First-principles data

Task: estimate the DFT-HSE06 result for W on Si's site near the interface of pseudomorphic Si0.75Ge0.25 on Si(001) (2.0 Å deep on the Si side of interface 1, 4 Si bonds at the site) (remark: one site in one model).
Answer: vertical charge transition level above the Si0.75Ge0.25 VBM (charge -1 → 0) 0.74 eV, reorganisation energy released in charge state 0 after vertical charge transition from -1 0.05 eV and ΔQ = (Σ mi ΔR_i²)^½ between charge states 0 and -1 0.6 amu^½ Å

Task: estimate the DFT-HSE06 result for interstitial H near SiO2 on Si-strained Si0.75Ge0.25(110) (0.4 Å from interface 1 in a-SiO2, bonded to 1 Si for q = +1 and to 1 Si for q = -1) (remark: one site in one model; a metastable level; its rebonding leaves an atom further out short of a bond; this method missed its lab check; includes rebonding).
Answer: vertical charge transition level above the Si0.75Ge0.25 VBM (charge 0 → -1) 1.01 eV, reorganisation energy released in charge state -1 after vertical charge transition from 0 1.01 eV and ΔQ = (Σ mi ΔR_i²)^½ between charge states 0 and -1 6.9 amu^½ Å